crystal, symmetry, functional, remark, "E_mix (ref. Sc4Au3Cu and Sc4Co3Cu, both P4/mmm) [meV atom⁻¹]"
tetragonal Sc8Co3Au3Cu2, "I4/mmm, #139", r2SCAN, doubtful: it includes the strain energy of another functional's geometry, 81.26